Simulation summary

According to PET-OMat-S (machine-learned potential), Zn2AuGe in F-43m has an enthalpy of formation of 0.1 eV per atom. At the DFT (PBEsol) level, NiZn3 in P4/mmm (on the lattice of NiCu3) shows an average DOS within approximately ±0.2 eV of the Fermi level of 0.382 states/eV per atom, a direction-averaged ωp of 7.885 eV, an intraband plasma frequency ωp (E ∥ ab) of 7.519 eV, an intraband plasma frequency ωp (E ∥ c) of 8.571 eV, a direction-averaged ρλ of 7.151 10⁻¹⁶ Ω m² and a resistivity–mean free path product in the basal plane of 7.807 10⁻¹⁶ Ω m². At the DFT-LDA level, CsCl-type LiAg (+2% biaxial strain in the (110) plane) shows an average DOS within approximately ±0.2 eV of the Fermi level of 0.290 states/eV per atom, an avg. Fermi velocity vF of 10.16 10⁵ m/s, a direction-averaged ωp of 7.788 eV, a direction-averaged ρλ of 9.142 10⁻¹⁶ Ω m², a strain-induced change in total energy of 2.434 meV per atom and a mean in-plane stress σ∥ (positive = tensile) of 1.549 GPa. According to r2SCAN meta-GGA, TaCo2Al in P4/mmm has a calculated energy gap of 0.0 eV.